DFT results

Formula & Space group & Case & Functional & Remark & Solute-vacancy binding energy (positive if they attract) [eV] \\
\hline
TaC & No. 225 & Si diffusion by exchange with a vacancy, Ta-site substitutional–vacancy pair, vacancy also on the Ta site & RPBE on r2SCAN geometries & not checked against measurements & 0.10 \\